tetragonal Ni8Al (I4/mmm, No. 139) | DFT (r2SCAN) | ρλ product along the least favorable axis: 8.15 ×10⁻¹⁶ Ω m² | transport spin polarization: 51 %